Simulation summary

Calculations on a surface Pt atom (bonded to 9 Pt, and to N of the adsorbate; 0.1 Å above the adsorbate-free surface's top heavy atom) beside intact adsorbed NH3 on bare Pt(111) slab (surface coverage 0.94 nm⁻²) with r2SCAN+rVV10 yield a min. Pt-Pt bond distance of 2.81 angstrom, an upper end of the Pt–Pt bond-length range of 2.83 angstrom and an interatomic distance of the Pt-N bond (substrate to adsorbate) of 2.10 angstrom.